DFT results

Within r²SCAN+rVV10, hexagonal YbCsS2 (P6_3/mmc, no. 194) is found to have a DOS at the Fermi level of 0.42 per eV per atom.
Within r2SCAN meta-GGA, orthorhombic HfSc2S4 (Cmmm, no. 65) is found to have a DOS at the Fermi level of 0.41 per eV per atom.